Calculations on NaLaTi2O6 [R3, no. 146] with r²SCAN + spin-orbit coupling yield a spin-orbit-induced spin splitting in the valence band of 0.00 meV, a conduction-band spin splitting of 8 meV and a spin-splitting parameter α of the conduction band of 0.20 eV Å.
With r²SCAN + spin-orbit coupling, we obtain for K2Cu2HgCl6 [C2/m, no. 12] a spin-orbit-induced spin splitting in the valence band of 0.00 meV, a linear spin-splitting coefficient for holes of 0.00 eV Å, a conduction-band spin splitting of 0.00 meV and a spin-splitting parameter α of the conduction band of 0.00 eV Å.
With r²SCAN + spin-orbit coupling, we obtain for NaLiO [P4/nmm] a spin-orbit-induced spin splitting in the valence band of 0.00 meV, a linear spin-splitting coefficient for holes of 0.00 eV Å, a conduction-band spin splitting of 0.00 meV and a spin-splitting parameter α of the conduction band of 0.00 eV Å.
With r²SCAN + spin-orbit coupling, we obtain for LiNbWO6 [P-421m] a spin-orbit-induced spin splitting in the valence band of 0.00 meV, a conduction-band spin splitting of 0.00 meV and a spin-splitting parameter α of the conduction band of 0.07 eV Å.
With r²SCAN + spin-orbit coupling, we obtain for KAgY2Br8 [P2/m, no. 10] a spin-orbit-induced spin splitting in the valence band of 0.00 meV, a linear spin-splitting coefficient for holes of 0.00 eV Å, a conduction-band spin splitting of 0.00 meV and a spin-splitting parameter α of the conduction band of 0.00 eV Å.
With r²SCAN + spin-orbit coupling, we obtain for CsInAl2Br8 [R-3, no. 148] a spin-orbit-induced spin splitting in the valence band of 0.00 meV, a linear spin-splitting coefficient for holes of 0.00 eV Å, a conduction-band spin splitting of 0.00 meV and a spin-splitting parameter α of the conduction band of 0.00 eV Å.
With r²SCAN + spin-orbit coupling, we obtain for C5H4NO3PSn [P2_1/c, no. 14] a spin-orbit-induced spin splitting in the valence band of 0.00 meV, a linear spin-splitting coefficient for holes of 0.00 eV Å, a conduction-band spin splitting of 0.00 meV and a spin-splitting parameter α of the conduction band of 0.00 eV Å.
With r²SCAN + spin-orbit coupling, we obtain for BaPtH4 [Immm] a spin-orbit-induced spin splitting in the valence band of 0.00 meV, a linear spin-splitting coefficient for holes of 0.00 eV Å, a conduction-band spin splitting of 0.00 meV and a spin-splitting parameter α of the conduction band of 0.00 eV Å.
With r²SCAN + spin-orbit coupling, we obtain for Cs2MgH4 [I4/mmm, no. 139] a spin-orbit-induced spin splitting in the valence band of 0.00 meV, a linear spin-splitting coefficient for holes of 0.00 eV Å, a conduction-band spin splitting of 0.00 meV and a spin-splitting parameter α of the conduction band of 0.00 eV Å.
With r²SCAN + spin-orbit coupling, we obtain for CaPd3O6 [Cmmm, no. 65] a spin-orbit-induced spin splitting in the valence band of 0.00 meV, a linear spin-splitting coefficient for holes of 0.00 eV Å, a conduction-band spin splitting of 0.00 meV and a spin-splitting parameter α of the conduction band of 0.00 eV Å.
With r²SCAN + spin-orbit coupling, we obtain for KBC3F5 [P21/c] a spin-orbit-induced spin splitting in the valence band of 0.00 meV, a linear spin-splitting coefficient for holes of 0.00 eV Å, a conduction-band spin splitting of 0.00 meV and a spin-splitting parameter α of the conduction band of 0.00 eV Å.
Calculations on Cu2GaSbS4 [Pmn2_1, no. 31] with r²SCAN + spin-orbit coupling yield a spin-orbit-induced spin splitting in the valence band of 0.00 meV and a conduction-band spin splitting of 7 meV.
Calculations on ScTc2O8Cl [P-3m1, no. 164] with r²SCAN + spin-orbit coupling yield a spin-orbit-induced spin splitting in the valence band of 0.00 meV, a linear spin-splitting coefficient for holes of 0.00 eV Å, a conduction-band spin splitting of 0.00 meV and a spin-splitting parameter α of the conduction band of 0.00 eV Å.
Calculations on Pb3Ti2O7 [I4/mmm] with r²SCAN + spin-orbit coupling yield a spin-orbit-induced spin splitting in the valence band of 0.00 meV, a linear spin-splitting coefficient for holes of 0.00 eV Å, a conduction-band spin splitting of 0.00 meV and a spin-splitting parameter α of the conduction band of 0.00 eV Å.
Calculations on KBiTeO6 [P312, no. 149] with r²SCAN + spin-orbit coupling yield a spin-orbit-induced spin splitting in the valence band of 7 meV and a conduction-band spin splitting of 0.00 meV.
With r²SCAN + spin-orbit coupling, we obtain for Ti2Pt2SnSi [Pm] a spin-orbit-induced spin splitting in the valence band of 0.00 meV, a conduction-band spin splitting of 0.00 meV and a spin-splitting parameter α of the conduction band of 0.05 eV Å.